First-principles data

DFT (r2SCAN) gives O6P2Sb in Cmcm, orthorhombic a density of states at the Fermi energy including spin-orbit interaction of 0.05 per eV per atom. DFT (r2SCAN) predicts that AcAsOZn in P4/nmm, tetragonal has a ΔEf of -2.1 eV/atom.